| crystal | case | theory | remark | Ti 2p3/2 XPS peak position on a Fermi-referenced binding-energy scale calibrated with one measured line [eV] |
|---|---|---|---|---|
| clean TiN(100) slab | surface Ti atom (bonded to 5 N, and to O of the adsorbate; 0.1 Å below the adsorbate-free surface's top heavy atom) beside intact adsorbed iPrOH, adsorbed at a surface density of 0.86 × 10¹⁴ per cm² | r²SCAN ΔSCF on r²SCAN+rVV10 geometries | its lab check passed, but had no case like this; its calibration, in a metal, may not carry over | 454.89 |